DFT results

Calculations on HfTa₄C₃N [Cm, #8] (+1% [100] uniaxial strain) with r2SCAN meta-GGA yield a density of states within about 0.2 eV of the Fermi level of 0.415 states/eV per atom, an energy relative to the unstrained cell of 1.381 meV/atom and a uniaxial stress, positive in tension of 3.597 GPa.
With r²SCAN+D3(BJ), we obtain for C₂H₆Hg [P2₁/c, #14] (under 0.5 GPa pressure) a calculated band gap of 4.35 eV.
Calculations on BaCa₂Pb [Cmcm, #63] with GGA-PBEsol yield a formation energy of -0.42 eV/atom.
Calculations on Li₃LaAs₂ [P3̄m1, #164] with r2SCAN meta-GGA yield a hole mass (harmonic mean over directions) of 0.482 m_e.
With DFT-LDA, we obtain for K₂AgMnBr₆ [C2/m, #12] (magnetic ordering: ferromagnetic) a net magnetic moment of 0.40 μB/atom.
Calculations on PtCo₃Si₈ [Cmmm, #65] with SevenNet-0 (machine-learned potential) (remark: without LO-TO splitting) yield a highest zone-center phonon frequency of 389 cm-1.
Calculations on Ag₅Zn₄Al [P4/mmm, #123] with GGA-PBEsol yield a density of states within about 0.2 eV of the Fermi level of 0.233 states/eV per atom.
Calculations on Cs2InH5 [P4/mmm] with SevenNet-l3i5 (machine-learned potential) yield a shear modulus (Hill average) of 9.78 GPa, a Young's modulus (Hill average) of 24.19 GPa, an elastic constant C11 of 27.09 GPa, an elastic constant C12 of 3.66 GPa, an elastic constant C13 of 9.75 GPa and an elastic constant C33 of 43.61 GPa.
Calculations on zircon GdVO₄ (+1% [110] uniaxial strain) with HSE06 hybrid DFT yield a net magnetic moment of 1.17 μB/atom.
With HSE06 hybrid DFT, we obtain for Cs₂Rb₂HgSb₂ [R3̄m, #166] (lattice fixed to that of Cs₂K₂HgSb₂) a calculated band gap of 1.30 eV.
With GGA-PBEsol, we obtain for MnAuF₆ [R3̄, #148] a density of 5.848 g/cm³, a mean distance to the nearest neighbour of 1.874 Å, a lattice constant a of 5.055 Å, a lattice constant c of 14.09 Å and a mean distance from the Mn site to its 6 nearest neighbours of 1.826 Å.
With PET-MAD-S 1.6 (machine-learned potential), we obtain for Cu3CS4 [I-42m] (+1% uniaxial strain along [001], other dimensions held) an energy relative to the unstrained cell of 0.648 meV/atom and a uniaxial stress, positive in tension of 1.350 GPa.